Calculated properties

According to r²SCAN on HSE06 geometries, a complex of an O vacancy defect and a Cl atom occupying an O lattice site (Vac_O–Cl_O) in sapphire (aluminum(III) oxide) (charge 0, spin 1/2, about C1 symmetry, nucleus: O with 3 Al at 1.78 to 1.86 Å, 2.56 Å from the atom with the most spin) (remark: in a test radical the isotropic part was over 25% off the all-electron value) has an isotropic ¹⁷O hyperfine coupling a of -77.0 MHz and an axial ¹⁷O hyperfine coupling b (A∥ = a + 2b) of -7.80 MHz. At the r²SCAN on HSE06 geometries level, a S atom occupying an O lattice site (S_O) in low quartz (silicon(IV) oxide) (charge +1, spin 1/2, about C1 symmetry, nucleus: O with 2 Si at 1.59 to 1.64 Å, 2.9 Å from the atom with the most spin) (remark: in a test radical the isotropic part was over 25% off the all-electron value) shows an isotropic ¹⁷O hyperfine coupling a of -2.90 MHz and an axial ¹⁷O hyperfine coupling b (A∥ = a + 2b) of -5.72 MHz. According to DD-PBE0 on HSE06 geometries, F on O's site next to N on O's site in monoclinic HfO2 [P21/c] (charge +1, spin 1/2, on the O site with 3 Hf at a mean 2.08 Å and the O site with 3 Hf at a mean 2.08 Å, about C1 symmetry, nucleus: O with 3 Hf at 2.04 to 2.14 Å, 2.87 Å from the atom with the most spin) (remark: this charge is never the stable one) has an isotropic ¹⁷O hyperfine coupling a of -7.20 MHz, an axial ¹⁷O hyperfine coupling b (A∥ = a + 2b) of -4.77 MHz, a quadrupole coupling eQVzz/h of ¹⁷O of -0.69 MHz and a net spin on the atom (in its Voronoi cell) of 0.028 electrons. At the PBEsol on HSE06 geometries level, an O interstitial (O_i) in AlN (aluminium nitride) (charge -1, spin 1/2, about Cs symmetry, nucleus: O with 3 Al at 1.73 to 1.96 Å, part of the defect, 2.03 Å from the atom with the most spin) (remark: this charge is never the stable one) shows an isotropic ¹⁷O hyperfine coupling a of -78.4 MHz, an axial ¹⁷O hyperfine coupling b (A∥ = a + 2b) of -39.9 MHz, a quadrupole coupling eQVzz/h of ¹⁷O of -2.87 MHz and a net spin on the atom (in its Voronoi cell) of 0.244 electrons. According to HSE, a Fe atom occupying a Sn lattice site (Fe_Sn) in rutile tin(IV) oxide (charge 0, spin 2, about D2h symmetry, nucleus: O with 2 Sn at 2.03 to 2.04 Å and 1 Fe at 2.06 Å, 2.06 Å from the atom with the most spin, mean of 2 alike) has an isotropic ¹⁷O hyperfine coupling a of -20.0 MHz, an axial ¹⁷O hyperfine coupling b (A∥ = a + 2b) of -3.32 MHz, a quadrupole coupling eQVzz/h of ¹⁷O of 6.29 MHz, a field-gradient asymmetry η of 0.17, a net spin on the atom (in its Voronoi cell) of 0.106 electrons and a net s spin on the atom (in its PAW sphere) of 0.010 electrons. According to DD-PBE0 on HSE06 geometries, As on O's site in wurtzite ZnO [P63mc] (charge 0, spin 1/2, about Cs symmetry, nucleus: O with 4 Zn at 1.96 to 1.98 Å, 3.32 Å from the atom with the most spin, mean of 2 alike) has an isotropic ¹⁷O hyperfine coupling a of -12.8 MHz, an axial ¹⁷O hyperfine coupling b (A∥ = a + 2b) of -4.77 MHz, a quadrupole coupling eQVzz/h of ¹⁷O of -0.96 MHz and a net spin on the atom (in its Voronoi cell) of 0.029 electrons. According to r²SCAN on HSE06 geometries, a Mn atom occupying a Ga lattice site (Mn_Ga) in InGaZnO4 (indium gallium zinc oxide) [P2/m, monoclinic] (Ga and Zn ordered in rows, charge +1, spin 3/2, about Cs symmetry, nucleus: O with 1 Mn at 1.78 Å and 2 Zn at 2.04 Å, 1.78 Å from the atom with the most spin) (remark: in a test radical the isotropic part was over 25% off the all-electron value) has an isotropic ¹⁷O hyperfine coupling a of -4.69 MHz and an axial ¹⁷O hyperfine coupling b (A∥ = a + 2b) of 7.06 MHz. According to HSE, Na on Ga's site in β-Ga2O3 [C2/m] (charge -1, spin 1/2, on the Ga site with 6 O at a mean 2.00 Å, about C1 symmetry, nucleus: O with 2 Ga at 1.90 to 2.05 Å and 1 Na at 2.28 Å, with the most spin) has an isotropic ¹⁷O hyperfine coupling a of -53.3 MHz, an axial ¹⁷O hyperfine coupling b (A∥ = a + 2b) of -130 MHz, a quadrupole coupling eQVzz/h of ¹⁷O of -14.4 MHz, a field-gradient asymmetry η of 0.55, a net spin on the atom (in its Voronoi cell) of 0.885 electrons and a net s spin on the atom (in its PAW sphere) of 0.013 electrons.